DFT results

ordered Ba0.25Sr0.75O [Pm-3m] by RS-DDH => computed widest gap near the Fermi level 4.863 eV, computed gap between filled and empty levels 4.863 eV
Ni2Sn3, slab model of the (0001) surface, ~11 Å thick by SOGGA => work function 4.02 eV
LuO2Rb [P6_3/mmc] by HSE06 => computed widest gap near the Fermi level 5.197 eV, computed gap between filled and empty levels 5.197 eV
Al5Mn2 [R-3m], neutral point defect V_{Al} (14-fold site), supercell size: 28 atoms by PBEsol => density of states within about 0.4 eV of the Fermi level 0.750 states/eV per atom
CoPtW2 [I4/mmm] by PBEsol => volume 14.0 Å³ per atom
(010)-oriented CaIn2Ni2 surface [C2/m], 11.9 Å thick by HSE06 => density of states within about 0.2 eV of the Fermi level 0.497 states/eV per atom
La2LiO6Ru [P2_1/c], neutral point defect O_{i}, supercell size: 40 atoms by r²SCAN+rVV10 (remark: not the ground state) => net spin moment of the cell 12 μB, largest spin moment on one atom 1.710 μB
MgCdSSe [P4/mmm] by PET-OMAD-S (machine-learned potential) => energy of formation -0.91 eV per atom
(100)-oriented Nb2Ta2Ti surface [C2/m], 13.4 Å thick by HISS => computed band gap 0.00 eV
rhombohedral perovskite AlBiO3, point defect Ge_{Al}, sublattice concentration 1/8 by r2SCAN => computed widest gap near the Fermi level 3.222 eV, computed gap between filled and empty levels 0.000 eV
(100)-oriented Cu2La4O surface [I4/mmm], 12.3 Å thick by vdW-DF2 => density of states within about 0.2 eV of the Fermi level 1.113 states/eV per atom
Au5Pd5Sr2 [Pmmm], point defect Na_{Sr} (next to 6 Au and 12 Pd), sublattice concentration 1/4 by r2SCAN => lattice constant a 4.492 Å, lattice constant b 5.498 Å, lattice constant c 9.572 Å, mean distance from the doped site to its 18 nearest neighbours 3.398 Å, change in volume per atom -1.185 %
(100)-oriented Al4CoGd2Ge2 surface [I4/mmm], 4.1 Å thick by r2SCAN => computed band gap 0.00 eV
NiPtSn [P2_1/m] by PBEsol => volume 15.9 Å³ per atom
Pd2Sn3Y3 [P-62m] by MACE-MPA-0 (machine-learned potential) => bulk modulus 70 GPa
(110)-oriented NbPd2Pt4 surface [C2/m], 10.7 Å thick by HSE06 => density of states within about 0.2 eV of the Fermi level 0.427 states/eV per atom